## PtAg15 [P-6m2, No. 187]
PET-OMAD-S (machine-learned potential) results
GH: 41.97 GPa
Hill-averaged Young's modulus: 112.9 GPa
elastic constant C11: 183.3 GPa
elastic constant C12: 98.76 GPa
elastic constant C13: 84.04 GPa
elastic constant C33: 193.8 GPa

## CoPd5 [R32, No. 155]
BLYP results
net magnetization: 0.61 μ_B/atom

## Sr2PdCoSi2 [P-4m2, No. 115]
MS-PBEl results
calculated bandgap: 0.00 eV

## InAl5As3P3 [P3m1]
HSE06 results
atomic volume: 22.5 Å³/atom

## PtNi7Si8 [Cm, No. 8]
PBEsol results
ΔEf: -0.60 eV/atom

## Zn5Sc3 [Cmmm, No. 65]
LDA results
remark: doubtful: it includes the strain energy of another functional's geometry
ΔEf: -0.29 eV/atom

## Co3Ag4Cu [P2/m, No. 10]
PBEsol results
ΔEf: 0.39 eV/atom

## Mg2Hg2ZnTe5 [I-4m2, No. 119], biaxially strained by +2% in the (001) plane
HSE06 results
calculated Eg^dir: 1.261 eV

## Zn3STe2 [C222, No. 21]
PBEsol results
incompressibility: 64 GPa

## Zr2Au2C [R-3m]
r2SCAN results
elastic constant C33: 236.8 GPa
elastic constant C44: 67.08 GPa
ν_VRH: 0.314
longitudinal wave velocity of the polycrystalline aggregate: 4.445 km/s
aggregate shear-wave velocity VS: 2.316 km/s
Debye temperature from elastic wave velocities: 297.4 K

## MnSnNi6 [P4/mmm, No. 123]
r2SCAN results
R at 589 nm: 62.05 %
index of refraction n for 589 nm light: 2.800
imaginary refractive index (589 nm): 3.883
index of refraction n for 193 nm light: 1.301
imaginary refractive index (193 nm): 1.862

## CaLaIrAu [Amm2, No. 38]
HLE17 results
density of states N(E) averaged over approximately EF ± 0.2 eV: 0.574 states/eV per atom
average Fermi velocity: 3.801 10⁵ m/s

## C6H6Br2N2O [P-1, No. 2]
rVV10 results
lowest optical phonon frequency at Γ (imaginary shown as negative): 39.05 cm-1

## Pu2Pt2Ga [P4/mbm]
HISS results
remark: not the ground state
calculated bandgap: 0.00 eV

## Tl2NbSCl5 [I4mm]
PET-MAD-S 1.6 (machine-learned potential) results
atomic volume: 27.4 Å³/atom

## CsLaCdTe3 [Cmcm, No. 63]
HSE06 results
calculated bandgap: 2.48 eV

## CdGa3 [Cmmm, No. 65], -1% uniaxial deformation along [010]
r2SCAN results
atomic volume: 19.0 Å³/atom

## Ti2SnS3Se3 [P3m1, No. 156]
BEEF-vdW results
density of states N(E) averaged over approximately EF ± 0.2 eV: 0.192 states/eV per atom

## stannite Cu2HgSnS4
GAM results
atomic volume: 23.0 Å³/atom

## ZnSnSeTe [P3m1, No. 156], in the unit cell of CdSnSeTe
r²SCAN+rVV10 results
remark: doubtful: the gap is so narrow that the bands may be crossed or inverted
calculated bandgap: 0.09 eV

## Cs4RbCuSb2 [R-3m, No. 166]
B3LYP results
calculated Eg^dir: 1.915 eV

## Mn3IrRhS8 [Cm, No. 8], 4 GPa
HSEsol results
remark: doubtful
calculated bandgap: 0.35 eV

## KFeP [P4/nmm], at 1.5 GPa
LDA results
density of states N(E) averaged over approximately EF ± 0.2 eV: 0.551 states/eV per atom

## ZrGaAl2 [I4/mmm, No. 139]
PET-OMAD-S (machine-learned potential) results
remark: without LO-TO splitting
highest phonon wavenumber at q = 0 (without LO–TO splitting): 299 cm-1

## Al2Se3 [Pna2_1, No. 33], -1.6% uniaxial deformation along [100]
PBEsol results
remark: doubtful
average electron effective mass: 0.41 m₀

## GeSnC [Ima2], at 9 GPa
MS-PBEl results
calculated bandgap: 0.00 eV

## ZrTiSe3Te [Cm, No. 8], 1.5 GPa
PBEsol+DMFT results
highest long-lived on-site d-electron moment in the paramagnetic (PM) phase: 0.048 Bohr magnetons
maximum instantaneous local moment of a d shell: 1.493 Bohr magnetons
quasiparticle mass enhancement factor m*/mb: 1.079

## Mo5W4Al [P4/mmm, No. 123]
PBEsol results
remark: without LO-TO splitting
highest phonon wavenumber at q = 0 (without LO–TO splitting): 312 cm-1

## TlICl6 [R-3m, No. 166]
r²SCANh results
calculated bandgap: 2.69 eV

## Ti5ZnSi2 [I4/mmm, No. 139]
r2SCAN results
volumetric mass density: 4.933 g/cc
mean nearest-neighbour (NN) spacing: 2.706 angstrom
unit-cell edge length a: 3.894 angstrom
c: 16.03 angstrom
average Si-site bond length (12 nearest neighbors): 2.720 angstrom

## BaSrHf2O6 [R3m]
HISS results
calculated Eg^dir: 6.126 eV

## Pb2ScBiO6 [Fm-3m, No. 225]
HSE06 results
calculated bandgap: 3.58 eV